Calculated properties

tetragonal Ba₂RuTaO₆ (P4/mmm) by MACE-MPA-0 (machine-learned potential) => elastic constant C44 79.13 GPa, Poisson's ratio (Hill average) 0.301, longitudinal speed of sound in a polycrystal 5.701 km/s, transverse speed of sound in a polycrystal 3.039 km/s, elastic Debye temperature 419.2 K
rhombohedral ordered Mg₀.₇₅Zn₀.₂₅O (R-3m) by MACE-MPA-0 (machine-learned potential) => elastic constant C44 74.18 GPa